Calculated properties

Q: What does r²SCAN+rVV10 give for the band of the bend of SiH bonded to three Si (2 modes per cell) at the reacting site after the step SiH3* → SiH* + H2(g) (at two bonded surface atoms (Ge-SiH3 and Ge-H)) on otherwise H-terminated Si(110) (simulation cell of 1.3 nm²) (remark: not checked against measurements; this method's intensities are noisy on Si and Ge, and weak ones by twofold or more; the product may have lower forms)?
A: The out-of-plane IR intensity per cell is 0.9 km/mol.

Q: What does rev-vdW-DF2 give for the band of the antisymmetric C-H stretch of CH3 bonded to Si (4 modes per cell) at the reacting site before the step O-H* + O-SiMe2(NMe2)* → (O)2SiMe2* + HNMe2 (earlier: SiMe2(NMe2)2 binds at O-H and loses NMe2 as HNMe2) on amorphous SiO₂ with 4.1 OH/nm² (simulation cell of 1.5 nm²) (remark: not checked against measurements; one small patch, and a learned potential made the glass)?
A: The out-of-plane IR intensity per cell is 10 km/mol.

Task: estimate the rev-vdW-DF2 result for the band of the symmetric N-H stretch of weakly hydrogen-bonded NH2 bonded to Si (one mode per cell) at the reacting site after the step N-H* + SiMe3Cl → N-SiMe3* + HCl on β-Si₃N₄(0001) surface terminated with 6.0 NH₂ and 6.0 NH per nm² (simulation cell of 1.5 nm²) (remark: not checked against measurements; the product may have lower forms).
Answer: out-of-plane IR intensity per cell 0.8 km/mol